Calculated properties

HSE06 hybrid DFT run on cubic BaMnAl3 in Pm-3m, No. 221, neutral vacancy on the Al sublattice (VAl), 40-atom host supercell finished: DOS spin polarization near E_F = 4.99 %
DFT (PBEsol) run on tetragonal YbFe4Ge2 in P42/mnm, No. 136, (100) surface plane, 3.5-Å-thick slab (remark: doubtful) finished: DOS spin polarization near E_F = -24.50 %
TASK run on tetragonal La3Cu2BiO8 in P4mm, No. 99, Au on the Cu site (AuCu) (site 1 of 2), on 1 of 4 sublattice sites (remark: doubtful) finished: DOS spin polarization near E_F = -8.35 %
DFT (PBEsol) run on cubic PdAl2 in Fm-3m, No. 225, Mn on the Al site (MnAl), on 1 of 32 sublattice sites finished: DOS spin polarization near E_F = -2.70 %, net μ_spin per cell = 3.861 μB, max. atomic spin moment m_s = 3.765 μB
DFT (PBEsol) run on tetragonal MnAu2Ag in I-4m2, No. 119, (100) surface plane, 6.0-Å-thick slab (remark: doubtful) finished: DOS spin polarization near E_F = -28.33 %
rVV10 run on trigonal NbSnS2Se2 in P-3m1, No. 164, Fe on the Sn site (FeSn), on 1 of 4 sublattice sites (remark: doubtful) finished: DOS spin polarization near E_F = -24.04 %, net μ_spin per cell = 1.198 μB
r2SCAN meta-GGA run on Hf2Ni4ZnGa, film, in (10-10) orientation,, thickness ~10 Å, Co replacing the outermost Ni atoms finished: DOS spin polarization near E_F = -16.80 %, max. atomic spin moment m_s = 1.614 μB
HSE06 hybrid DFT run on tetragonal Ba2MnZn2As2O2 in I4/mmm, No. 139, neutral vacancy on the As sublattice (VAs), 36-atom host supercell (remark: doubtful) finished: DOS spin polarization near E_F = -23.42 %
HSE06 hybrid DFT run on monoclinic Co3Ni4Al7 in Pm, No. 6, neutral Co antisite on the Ni site (CoNi) (site 1 of 4), 28-atom host supercell finished: DOS spin polarization near E_F = 14.60 %, net μ_spin per cell = 8.362 μB, max. atomic spin moment m_s = 1.286 μB
DFT (PBEsol) run on TiFe2Al in P4/mmm, Cd substituting for Al, 12.5% Cd (remark: doubtful: the average over energy may be far from the value at the Fermi level itself, and can even change the other way) finished: DOS spin polarization near E_F = -42.56 %
r2SCAN+rVV10 run on orthorhombic ZrTa2MoS8 in Pmm2, No. 25, neutral Mo antisite on the Ta site (MoTa) (site 1 of 2), 24-atom host supercell finished: DOS spin polarization near E_F = 1.00 %
AM05 run on MnCo2Ge in Fm-3m, Pt substituting for Ge, 1 in 8 (remark: doubtful: the result may owe much to the strain of another method's geometry) finished: DOS spin polarization near E_F = 22.64 %, net μ_spin per cell = 40.27 μB